Relaxed structures from a DFT study of the As vacancy at the Ga core of the Frank partial of vacancy type in GaAs (F-43m)

They can include metastable forms and reference structures, such as a clean host or a free molecule. Learned potentials proposed many of the starting structures, and made any amorphous part.

The defect in the dipole's cell (As307Ga308, charge -1), relaxed in r2SCAN:
615
Lattice="21.3215 -21.2769 -1.8854 20.0624 21.2769 1.9412 0 0 16.0337" pbc="T T T"
As 23.965 -11.878 0.048
Ga 26.282 -11.036 0.029
As 26.27 -8.577 0.038
Ga 28.509 -7.586 0.02
As 33.005 -7.337 -0.035
Ga 7.864 -6.666 0.04
Ga 35.255 -6.202 0.026
Ga 24 -4.531 0.048
As 7.913 -4.192 0.028
As 35.308 -3.685 0.009
Ga 10.274 -3.634 -0.036
Ga 3.362 -2.972 0.027
As 3.512 -0.484 0.04
As 37.761 -0.355 0.05
As 19.122 -18.348 0.093
Ga 21.504 -17.586 0.093
As 21.588 -15.123 0.07
Ga 23.942 -14.341 0.058
Ga 16.934 -14.125 0.074
As 16.99 -11.656 0.067
Ga 19.335 -10.961 0.062
Ga 12.423 -10.426 0.075
As 19.367 -8.509 0.059
As 12.438 -7.969 0.086
Ga 21.689 -7.76 0.051
Ga 14.803 -7.403 0.056
As 21.7 -5.315 0.051
As 28.433 -5.157 0.075
As 14.837 -4.969 0.057
Ga 17.181 -4.334 0.061
Ga 30.628 -4.153 0.051
Ga 37.662 -2.851 0.061
As 24.153 -2.107 0.051
As 17.239 -1.915 0.08
Ga 26.472 -1.274 0.08
Ga 19.559 -1.186 0.055
Ga 12.695 -0.6 0.089
Ga 14.948 2.12 0.21
As 12.592 1.734 0.863
Ga 9.47 7.593 1.775
Ga 31.858 0.829 1.93
As 7.363 6.189 1.932
As 14.088 7.672 1.915
As 9.527 10.06 1.861
As 16.305 11.031 1.943
Ga 11.655 11.424 1.878
As 18.639 14.315 1.949
Ga 27.462 -14.291 2.03
As 27.472 -11.788 2.036
Ga 29.682 -10.612 2.006
As 29.754 -8.147 2.027
Ga 25.125 -7.778 2.049
Ga 31.883 -6.752 2.041
As 4.512 -3.857 2.029
Ga 6.897 -3.183 2.03
Ga 34.105 -2.917 2.019
Ga 22.985 -1.273 2.035
As 7.18 -0.666 2.02
As 34.12 -0.319 2.02
Ga 4.824 0.307 2.018
As 22.996 1.157 2.038
Ga 25.321 1.907 2.028
As 4.975 2.812 2.007
As 32.143 3.365 1.983
Ga 7.379 3.606 2.013
Ga 34.52 3.99 2.019
As 25.314 4.318 2.016
As 18.537 4.516 2.036
Ga 27.672 4.848 1.995
Ga 20.831 5.285 2.017
As 34.639 6.484 2.012
As 27.733 7.296 1.993
As 20.848 7.726 1.986
Ga 30.103 7.831 2.01
Ga 23.167 8.451 1.988
Ga 16.339 8.589 1.957
As 30.12 10.291 1.999
As 23.19 10.897 1.976
Ga 25.534 11.565 1.98
Ga 18.615 11.859 1.959
As 25.564 14.019 1.972
Ga 20.981 15.09 1.962
As 21.056 17.551 1.956
As 22.69 -18.417 2.101
Ga 17.938 -17.506 2.091
As 25.122 -15.154 2.064
As 18.058 -15.028 2.078
Ga 20.418 -14.291 2.074
As 20.468 -11.828 2.065
As 13.535 -11.366 2.068
Ga 22.803 -11.057 2.055
Ga 15.885 -10.738 2.07
As 22.819 -8.602 2.055
As 15.908 -8.285 2.07
As 8.954 -7.596 2.053
Ga 18.253 -7.635 2.064
Ga 11.301 -6.985 2.06
As 25.108 -5.335 2.058
As 18.277 -5.197 2.066
As 11.317 -4.499 2.065
Ga 20.591 -4.463 2.055
Ga 27.347 -4.378 2.118
As 31.885 -4.213 2.098
Ga 13.722 -4.124 2.062
As 20.672 -2.028 2.052
As 27.645 -1.982 2.144
As 13.693 -1.726 2.068
Ga 16.07 -1.079 2.068
Ga 38.98 0.448 2.053
As 16.249 1.315 2.084
Ga 18.521 2.084 2.051
Ga 13.991 5.277 2.12
As 11.566 4.76 2.533
As 12.74 1.499 3.38
As 10.846 6.904 3.652
Ga 29.478 -1.711 3.932
Ga 12.885 8.319 3.885
As 12.868 10.76 3.89
Ga 15.122 11.791 3.938
As 15.131 14.268 3.918
Ga 17.462 15.126 3.947
As 17.525 17.593 3.949
As 19.993 20.866 3.949
Ga 26.269 -11.049 4.043
As 26.271 -8.593 4.047
As 12.436 -7.963 4.041
Ga 28.506 -7.601 4.034
As 33.074 -7.454 4.033
Ga 35.281 -6.256 4.048
As 35.292 -3.737 4.041
Ga 3.365 -2.978 4.026
Ga 19.53 -1.175 4.039
As 3.517 -0.491 3.998
As 37.727 -0.362 4.049
Ga 1.18 0.385 3.995
As 30.541 0.449 4.004
Ga 35.37 0.498 4.035
Ga 21.86 2 4.038
Ga 15.037 2.115 4.021
As 8.557 2.607 4.04
As 35.619 3.027 4.028
Ga 3.756 3.645 3.994
As 28.73 4.053 4.042
As 21.916 4.435 4.029
Ga 31.121 4.394 4.013
Ga 24.23 5.161 4.031
Ga 17.434 5.342 4.04
As 31.208 6.87 4.006
Ga 33.563 7.447 4.017
As 24.274 7.593 3.995
As 17.438 7.777 3.981
Ga 26.62 8.225 3.977
Ga 19.739 8.572 3.992
As 26.644 10.666 3.98
As 19.749 11.022 3.97
Ga 29.015 11.216 4
Ga 22.079 11.775 3.978
As 22.123 14.233 3.968
Ga 24.478 14.942 3.979
Ga 19.889 18.388 3.958
As 19.112 -18.357 4.098
Ga 21.497 -17.595 4.103
As 21.58 -15.131 4.081
Ga 23.935 -14.352 4.071
Ga 16.933 -14.129 4.079
As 23.955 -11.888 4.06
As 16.987 -11.663 4.071
Ga 19.331 -10.968 4.069
Ga 12.426 -10.42 4.056
As 19.358 -8.518 4.067
Ga 21.678 -7.771 4.06
Ga 14.798 -7.388 4.079
Ga 7.856 -6.66 4.056
As 21.675 -5.33 4.062
As 28.502 -5.214 4.06
As 14.821 -4.949 4.088
Ga 23.969 -4.553 4.061
Ga 17.169 -4.334 4.069
As 7.9 -4.184 4.059
Ga 30.526 -3.851 4.096
Ga 37.652 -2.858 4.058
As 24.019 -2.126 4.076
As 17.219 -1.913 4.056
Ga 26.291 -1.305 4.059
Ga 12.703 -0.789 4.129
Ga 8.253 0.102 4.144
As 26.375 1.089 4.056
As 19.553 1.256 4.083
As 15.166 4.511 4.08
Ga 10.266 -3.658 4.172
Ga 11.028 3.098 4.245
As 10.351 -1.237 4.811
Ga 28.604 1.753 4.792
Ga 9.559 7.334 5.78
As 9.598 9.882 5.821
As 7.353 6.143 5.896
As 13.982 7.551 5.924
Ga 11.681 11.327 5.914
Ga 27.496 -14.317 6.043
As 27.489 -11.813 6.032
Ga 29.719 -10.677 5.953
As 29.78 -8.207 5.999
Ga 25.133 -7.767 6.048
Ga 31.89 -6.778 6.033
Ga 27.391 -4.374 6.042
As 31.91 -4.278 6.043
As 4.477 -3.873 6.038
As 27.708 -1.955 6.043
As 34.137 -0.355 6.045
Ga 4.677 0.327 6.026
Ga 31.919 0.816 6.036
As 22.925 1.155 6.047
Ga 25.215 1.885 6.035
As 4.96 2.811 5.996
As 32.151 3.358 6.026
Ga 7.381 3.594 6.014
Ga 34.518 3.987 6.031
As 25.335 4.314 6.025
Ga 27.671 5.009 6.021
Ga 20.814 5.274 6.039
As 34.641 6.479 6.022
As 27.712 7.41 6.008
As 20.858 7.718 5.995
Ga 30.11 7.82 6.012
Ga 16.247 8.522 5.972
Ga 23.175 8.453 6
As 30.129 10.286 6.003
As 23.189 10.897 5.986
As 16.274 10.986 5.95
Ga 25.537 11.547 5.993
Ga 18.59 11.834 5.969
As 25.563 14.006 5.987
As 18.624 14.297 5.956
Ga 20.971 15.079 5.967
As 21.056 17.542 5.961
As 22.701 -18.417 6.108
Ga 17.935 -17.505 6.098
As 25.14 -15.157 6.071
As 18.056 -15.026 6.086
Ga 20.415 -14.29 6.083
As 20.468 -11.827 6.073
As 13.523 -11.348 6.073
Ga 22.802 -11.053 6.063
Ga 15.881 -10.754 6.075
As 22.825 -8.597 6.061
As 15.903 -8.307 6.072
As 8.968 -7.603 6.055
Ga 18.244 -7.644 6.071
Ga 11.35 -7.112 6.072
As 25.132 -5.322 6.05
As 18.258 -5.209 6.073
As 11.403 -4.682 6.079
Ga 20.566 -4.472 6.062
Ga 13.736 -4.021 6.096
Ga 6.84 -3.185 6.061
Ga 34.089 -2.953 6.051
As 20.59 -2.038 6.063
As 13.846 -1.574 6.137
Ga 22.885 -1.271 6.05
Ga 16.193 -1.034 6.084
As 6.931 -0.65 6.08
Ga 38.972 0.438 6.056
As 16.048 1.371 6.13
Ga 18.386 2.102 6.076
As 18.507 4.53 6.067
Ga 13.893 5.097 6.063
As 12.109 3.447 6.377
As 10.381 -1.202 7.339
Ga 28.604 1.754 7.274
As 10.704 6.872 7.841
Ga 12.826 8.219 7.932
As 12.866 10.681 7.931
As 15.14 14.245 7.948
Ga 26.283 -11.048 8.039
As 26.281 -8.595 8.041
Ga 28.532 -7.633 8.01
As 33.067 -7.442 8.049
As 28.517 -5.236 8.008
Ga 23.965 -4.551 8.039
As 7.915 -4.193 8.044
Ga 30.529 -3.854 7.992
Ga 10.276 -3.634 7.981
Ga 3.364 -2.974 8.042
As 24.014 -2.124 8.025
Ga 26.285 -1.3 8.019
Ga 8.338 0.197 7.96
Ga 1.178 0.386 8.029
As 26.375 1.093 8.015
As 8.591 2.816 8.042
As 35.619 3.024 8.036
Ga 3.775 3.643 8
As 28.729 4.058 8.007
As 21.924 4.433 8.041
Ga 31.121 4.394 8.036
Ga 24.235 5.16 8.02
As 31.207 6.87 8.022
Ga 33.558 7.46 8.02
As 24.272 7.592 8.013
As 17.44 7.781 7.978
Ga 26.618 8.222 8.037
Ga 19.741 8.57 7.989
As 26.641 10.662 8.011
As 19.745 11.019 7.977
Ga 29.01 11.214 8.002
Ga 15.109 11.762 7.953
Ga 22.074 11.77 7.987
As 22.11 14.226 7.977
Ga 24.462 14.93 7.984
Ga 17.465 15.119 7.96
As 17.516 17.591 7.952
Ga 19.889 18.39 7.961
As 20.009 20.868 7.952
As 19.122 -18.349 8.099
Ga 21.503 -17.588 8.103
As 21.587 -15.125 8.084
Ga 23.941 -14.346 8.071
Ga 16.932 -14.128 8.089
As 23.965 -11.884 8.062
As 16.986 -11.66 8.083
Ga 19.331 -10.967 8.077
Ga 12.422 -10.428 8.089
As 19.357 -8.517 8.074
As 12.435 -7.971 8.102
Ga 21.676 -7.769 8.061
Ga 14.8 -7.405 8.072
Ga 7.864 -6.666 8.055
Ga 35.279 -6.255 8.069
As 21.672 -5.328 8.061
As 14.831 -4.971 8.075
Ga 17.173 -4.335 8.082
As 35.292 -3.736 8.068
Ga 37.653 -2.859 8.069
As 17.22 -1.915 8.108
Ga 29.477 -1.713 8.132
Ga 19.532 -1.18 8.093
Ga 12.698 -0.601 8.11
As 3.511 -0.486 8.054
As 37.728 -0.364 8.063
As 30.539 0.449 8.065
Ga 35.371 0.496 8.056
As 19.56 1.251 8.054
Ga 21.865 1.998 8.06
As 15.101 4.536 8.114
Ga 17.385 5.348 8.076
Ga 14.947 2.127 8.23
Ga 10.733 4.362 8.16
As 12.593 1.733 8.884
Ga 9.471 7.574 9.804
Ga 27.349 -4.379 9.943
As 27.644 -1.984 9.923
As 14.079 7.681 9.948
As 9.53 10.033 9.896
Ga 11.679 11.349 9.931
Ga 27.461 -14.29 10.049
Ga 29.68 -10.61 10.033
As 29.753 -8.145 10.045
Ga 25.127 -7.776 10.039
Ga 31.883 -6.751 10.047
As 25.11 -5.334 10.035
As 31.886 -4.212 9.994
As 4.511 -3.856 10.045
Ga 6.898 -3.184 10.047
As 7.181 -0.667 10.036
Ga 4.824 0.306 10.033
Ga 25.322 1.907 10.046
As 4.974 2.809 10.023
Ga 7.379 3.601 10.03
Ga 34.519 3.988 10.038
As 25.314 4.318 10.039
Ga 20.829 5.286 10.043
As 7.362 6.18 9.953
As 34.637 6.482 10.023
As 27.733 7.295 10.026
As 20.846 7.727 10.007
Ga 30.103 7.829 10.015
Ga 23.165 8.452 10.014
Ga 16.334 8.59 9.979
As 30.119 10.29 10.009
As 23.189 10.898 9.997
As 16.298 11.032 9.97
Ga 25.533 11.565 10.005
Ga 18.611 11.858 9.979
As 25.564 14.019 9.992
As 18.634 14.313 9.972
Ga 20.978 15.088 9.98
As 21.057 17.548 9.969
As 22.69 -18.415 10.114
Ga 17.961 -17.487 10.102
As 25.122 -15.153 10.08
As 18.071 -15.013 10.093
Ga 20.428 -14.282 10.089
As 20.474 -11.821 10.08
As 27.472 -11.788 10.053
As 13.541 -11.357 10.082
Ga 22.808 -11.053 10.067
Ga 15.89 -10.73 10.086
As 22.822 -8.599 10.061
As 15.91 -8.279 10.087
As 8.954 -7.595 10.068
Ga 18.256 -7.631 10.08
Ga 11.301 -6.985 10.077
As 18.278 -5.195 10.085
As 11.317 -4.499 10.084
Ga 20.592 -4.462 10.074
Ga 13.723 -4.125 10.082
Ga 34.106 -2.917 10.086
As 20.672 -2.027 10.08
As 13.695 -1.727 10.092
Ga 22.985 -1.272 10.069
Ga 16.07 -1.076 10.101
As 34.12 -0.319 10.072
Ga 38.98 0.447 10.06
Ga 31.857 0.826 10.14
As 22.996 1.157 10.06
As 16.248 1.318 10.106
Ga 18.521 2.086 10.08
As 32.142 3.362 10.069
As 18.535 4.518 10.058
Ga 27.673 4.848 10.055
Ga 13.99 5.283 10.145
As 11.567 4.756 10.556
As 12.739 1.497 11.4
As 10.847 6.899 11.684
Ga 12.884 8.316 11.934
Ga 28.486 -7.551 12.026
As 28.423 -5.13 11.995
Ga 30.627 -4.149 12.039
Ga 3.363 -2.975 12.041
As 24.155 -2.108 12.049
Ga 26.476 -1.282 11.995
As 3.517 -0.489 12.012
Ga 1.181 0.387 12.007
Ga 35.431 0.548 12.049
Ga 15.035 2.116 12.042
As 35.651 3.065 12.036
Ga 3.755 3.645 12.009
Ga 31.138 4.459 12.043
As 31.209 6.914 12.023
Ga 33.573 7.458 12.03
As 24.278 7.584 12.017
As 17.436 7.779 12.001
Ga 26.625 8.214 12.011
Ga 19.738 8.574 12.012
As 26.645 10.658 12.004
As 12.868 10.758 11.962
As 19.748 11.023 11.989
Ga 29.014 11.217 12.012
Ga 15.122 11.79 11.974
Ga 22.078 11.776 11.998
As 22.122 14.235 11.986
As 15.13 14.267 11.978
Ga 24.477 14.944 11.996
Ga 17.461 15.126 11.975
As 17.524 17.593 11.958
Ga 19.888 18.388 11.967
As 19.993 20.866 11.958
As 19.123 -18.344 12.115
Ga 21.505 -17.588 12.12
As 21.586 -15.124 12.098
Ga 23.94 -14.344 12.087
Ga 16.958 -14.101 12.096
As 23.958 -11.879 12.075
As 17.004 -11.64 12.088
Ga 19.347 -10.95 12.085
Ga 26.27 -11.034 12.054
Ga 12.428 -10.418 12.073
As 26.263 -8.573 12.051
As 19.374 -8.502 12.082
As 12.439 -7.96 12.058
Ga 21.696 -7.756 12.07
Ga 14.802 -7.385 12.098
As 33.01 -7.352 12.117
Ga 7.856 -6.661 12.072
Ga 35.256 -6.205 12.092
As 21.706 -5.313 12.072
As 14.828 -4.946 12.108
Ga 24.005 -4.531 12.051
Ga 17.177 -4.331 12.091
As 7.899 -4.184 12.077
As 35.307 -3.687 12.101
Ga 37.662 -2.851 12.067
As 17.239 -1.911 12.083
Ga 19.558 -1.179 12.078
Ga 12.7 -0.791 12.148
As 37.76 -0.354 12.062
As 26.439 1.1 12.051
As 19.565 1.253 12.107
Ga 21.875 1.992 12.067
As 8.554 2.607 12.06
As 28.779 3.97 12.056
As 21.92 4.429 12.052
As 15.165 4.512 12.102
Ga 24.236 5.149 12.059
Ga 17.431 5.344 12.061
Ga 10.264 -3.658 12.189
Ga 8.25 0.102 12.162
As 30.62 0.167 12.22
Ga 11.025 3.094 12.265
As 10.348 -1.237 12.829
Ga 28.706 1.639 12.81
Ga 9.554 7.352 13.807
As 7.35 6.151 13.916
As 9.591 9.911 13.857
As 27.478 -11.796 14.05
Ga 29.692 -10.631 13.971
As 29.728 -8.139 14.019
Ga 31.703 -6.525 14.048
Ga 4.674 0.329 14.044
As 4.957 2.814 14.013
As 32.206 3.488 14.043
Ga 7.379 3.599 14.033
Ga 34.576 4.039 14.048
As 25.357 4.284 14.041
Ga 27.709 4.932 14.038
As 34.67 6.52 14.039
As 27.725 7.353 14.025
As 13.989 7.544 13.956
As 20.86 7.717 14.011
Ga 30.105 7.843 14.028
Ga 16.25 8.523 13.995
Ga 23.177 8.451 14.016
As 30.126 10.301 14.02
As 23.191 10.896 14.003
As 16.28 10.986 13.977
Ga 11.656 11.398 13.965
Ga 25.538 11.549 14.01
Ga 18.593 11.838 13.989
As 25.563 14.008 14.003
As 18.628 14.3 13.979
Ga 20.973 15.083 13.985
As 21.054 17.546 13.975
As 22.701 -18.413 14.129
Ga 17.96 -17.485 14.121
As 25.138 -15.152 14.089
As 18.069 -15.01 14.104
Ga 20.425 -14.279 14.101
Ga 27.492 -14.306 14.061
As 20.473 -11.818 14.091
As 13.532 -11.335 14.092
Ga 22.806 -11.048 14.081
Ga 15.891 -10.741 14.093
As 22.823 -8.594 14.078
As 15.915 -8.296 14.09
Ga 25.128 -7.773 14.065
As 8.968 -7.602 14.074
Ga 18.258 -7.634 14.088
Ga 11.351 -7.112 14.09
As 25.118 -5.33 14.067
As 18.283 -5.199 14.09
As 11.404 -4.682 14.096
Ga 20.598 -4.465 14.078
Ga 27.367 -4.403 14.06
Ga 13.736 -4.021 14.113
As 4.474 -3.87 14.055
Ga 31.833 -3.699 14.062
Ga 6.838 -3.184 14.078
Ga 34.077 -2.764 14.068
As 20.683 -2.034 14.08
As 27.626 -2.002 14.058
Ga 30.105 -1.667 14.055
Ga 23.018 -1.29 14.067
Ga 16.195 -1.036 14.1
As 6.928 -0.65 14.097
As 34.233 -0.213 14.062
Ga 38.994 0.451 14.072
Ga 32.034 1.006 14.053
As 22.968 1.139 14.063
As 16.051 1.369 14.146
Ga 25.267 1.849 14.051
Ga 18.39 2.1 14.092
As 18.508 4.528 14.083
Ga 13.893 5.092 14.087
Ga 20.815 5.273 14.055
As 13.847 -1.574 14.155
As 12.106 3.445 14.397
Ga 28.706 1.643 15.288
As 10.378 -1.202 15.355
As 30.619 0.17 15.885
As 10.706 6.878 15.856
Ga 12.822 8.233 15.949
As 12.863 10.702 15.948
Ga 8.336 0.198 15.976
Ga 3.775 3.647 16.019
As 28.777 3.977 16.025
Ga 31.138 4.461 16.039
Ga 24.242 5.147 16.024
As 31.209 6.917 16.038
Ga 33.569 7.474 16.04
As 24.277 7.583 16.023
As 17.447 7.777 15.994
Ga 26.624 8.211 16.035
Ga 19.745 8.571 16.004
As 26.643 10.655 16.02
As 19.75 11.019 15.993
Ga 29.009 11.215 16.024
Ga 15.109 11.777 15.97
Ga 22.078 11.772 16.002
As 22.113 14.229 15.993
As 15.136 14.26 15.965
Ga 24.464 14.934 16
Ga 17.464 15.13 15.977
As 17.52 17.601 15.969
Ga 19.891 18.392 15.978
As 20.022 20.871 15.97
Ga 1.179 0.389 16.05
Ga 35.432 0.546 16.076
As 26.439 1.107 16.054
As 19.572 1.247 16.062
Ga 21.879 1.989 16.063
As 8.589 2.818 16.059
As 35.651 3.063 16.062
As 21.929 4.426 16.05
As 15.106 4.527 16.129
Ga 17.387 5.346 16.091
Ga 10.729 4.366 16.174
